Q: What does r²SCAN give for an O atom (bonded to 2 In and 1 Zn at 2.00 to 2.12 Å) in a-InGaZnO (In:Ga:Zn = 3:2:1) (defect-free, melt-quenched sample 7) (remark: such values missed their lab check; a learned potential made the glass; the sign means little, as η is near 1)?
A: The ¹⁷O quadrupole coupling constant (C_Q) is -3.75 MHz and the quadrupolar asymmetry is 0.90.

Q: What does PBEsol on HSE06 geometries give for a Ge vacancy (charge -1; spin moment 1 μB; 6.3 Å into the Si0.75Ge0.25 from the interface; nearest its centre are Si at 1.7 Å, Si at 2.0 Å and Ge at 2.0 Å) in a stack of SiO2 on Si0.75Ge0.25(001) strained to Si (remark: atoms' shifts narrowly missed their lab check; one small model of the interface; the alloy is an ordered stand-in)?
A: The initial-state Si 2p BE shift due to the defect for the atom with the 3rd highest of 4 distinct values 3.9 Å from its center is -0.41 eV, the initial-state Si 2p chemical shift caused by the defect, mean over 2 atoms at d = 3.9 Å from the defect's centre, the 2nd highest of 4 groups there is -0.34 eV, the initial-state ΔBE(Si 2p) due to the defect (single atom, highest ΔBE of 4 site types 3.9 Å from defect center) is -0.21 eV and the initial-state Si 2p XPS shift produced by the defect at a single atomic site 4.4 Å from its center is -0.30 eV.

Q: What does r2SCAN + harmonic transition-state theory give for interstitial Cl diffusion in molybdenum mononitride (Pnma) (parallel to [010], the direction of highest diffusivity, in Cl₂ gas at 1 bar, treated as a dilute solid solution with no compound phases, at equilibrium Cl replaces one N and pushes it off its site) (remark: not checked against measurements; the defect's cell may have distorted, which slightly raises its energy; the small cell strains the interstitial, raising its energy; the small cell strains the saddle, raising its energy; an unconverged hop may be higher; a lower path may have been missed)?
A: The common logarithm of the permeability coefficient in atoms per metre per second at 100 °C is -127.8, the common logarithm of the permeability coefficient in atoms per metre per second at 400 °C is -63.2 and the common logarithm of the permeability coefficient in atoms per metre per second at 800 °C is -33.2.

Q: What does CCSD(T)//ωB97X-D3(BJ) give for the gas-phase dissociative ionization e⁻ + Nb(NtBu)Cl → NbCl + NtBu⁺ (rearranged) + 2 e⁻ (remark: not checked against measurements; some of this molecule's thresholds have a large triples correction)?
A: The thermodynamic threshold energy at 0 K is 11.91 eV.

Q: What does r2SCAN on HSE06 geometries give for a Sn–Cu defect pair (Sn_{Si}–Cuᵢ) in α-quartz silicon dioxide (charge 0, spin 1/2, about C1 symmetry, nucleus: O with 1 Si at 1.61 Å, 1 Cu at 1.97 Å and 1 Sn at 2.10 Å, 2.1 Å from the atom with the most spin) (remark: this charge is never the stable one)?
A: The integrated spin magnetization in the atom's Voronoi volume is 0.009 electrons.

Q: What does HSE06 on r2SCAN geometries give for a Zn atom (bonded to 4 O at 1.88 to 2.07 Å) in amorphous Ga-Zn-O with Ga:Zn = 1:1 (defect-free, melt-quenched sample 8) (remark: such values missed their lab check; a learned potential made the glass)?
A: The ⁶⁷Zn C_Q is 25.7 MHz.

Task: estimate the ωB97M-V//ωB97X-D3(BJ) result for the gas-phase ligand exchange SiH3I + BH3 → SiH4 + BH2I.
Answer: quantum tunnelling correction factor at 100 °C from the Eckart model for the highest transition state 1.1, quantum tunnelling correction factor at 200 °C from the Eckart model for the highest transition state 1, quantum tunnelling correction factor at 300 °C from the Eckart model for the highest transition state 1 and quantum tunnelling correction factor at 400 °C from the Eckart model for the highest transition state 1

Q: What does DD-r2SCAN give for a Si–vacancy defect pair (Si_{Sb}–V_{Sb}) in zinc-blende gallium antimonide (F4̄3m) (lowest formation energy configuration for each q) (remark: not checked against measurements)?
A: The relaxation volume in charge state +2 with the Fermi level at the valence band maximum is 13.4 Å3, the relaxation volume in charge state +2 with the Fermi level at the conduction band minimum is 59.9 Å3, the biaxial strain coefficient of the defect formation energy ((001) plane, tensile positive), lowest value over all orientations, charge state +2, Fermi energy at the valence-band edge is -57 meV/%, the max. slope of formation energy vs. (001) biaxial tensile strain across orientational variants of the defect, q = +2, EF = VBM is -51 meV/%, the minimum ∂E_form/∂ε over orientations, uniaxial tension along [110] with lateral relaxation, charge state +2, Fermi level at Ev is -32 meV/% and the formation energy change per unit tensile strain under [110] uniaxial stress, highest value over orientations, q = +2, EF at the valence band maximum is -24 meV/%.

Q: What does r²SCAN give for an F interstitial at the Σ3(111)[11̄0] symmetric tilt boundary in CaF2-type NiSi₂ (most favorable segregation site, 1 solute per 0.88 nm²)?
A: The shortest F–Si interatomic distance involving the solute is 1.72 Å, the Bader charge of the F solute is -0.99 e and the Voronoi cell volume of the F solute is 19.8 Å3.

Task: estimate the r2SCAN+rVV10 result for the removal of one surface atom as CS2(g) on initially bare 4H-SiC(11-20), after adsorbing 14.9 S per nm² (1.07 nm² cell) (remark: not checked against measurements; a rebuilt layer, which a real surface needn't reach; an upper bound).
Answer: minimum removal energy over the sites sampled, any ligands coming from the surface 3.26 eV

Task: estimate the LAK on r2SCAN geometries result for a Ga atom (bonded to 4 O; 3.08 Å from the defect) at an O vacancy with one H 2.4 Å away (charge -1; as H on metal; the missing O was bonded to 3 Ga; the metals nearest to the vacant site are Ga at 1.5 Å, Ga at 1.7 Å, Ga at 2.1 Å, Ga at 3.1 Å and Zn at 3.4 Å) in amorphous Ga-Zn-O with Ga:Zn = 5:1 (remark: such values missed their lab check; a learned potential made the glass; metals trap two of the electrons).
Answer: gallium-71 quadrupolar coupling C_Q 11.8 MHz

Q: What does HSE06 on r2SCAN geometries give for a Zn atom (bonded to 4 O; 3.00 Å from the defect) at interstitial H (charge -1; as a hydroxyl; nearest metals Zn at 2.4 Å, Ga at 2.4 Å, In at 2.6 Å, In at 2.8 Å and Zn at 3.0 Å) in a-InGaZnO (In:Ga:Zn = 2:1:3) (remark: such values missed their lab check; a learned potential made the glass; metals trap two of the electrons, and in HSE06 such forms are almost never as stable as charge +1)?
A: The ⁶⁷Zn C_Q is -26.4 MHz.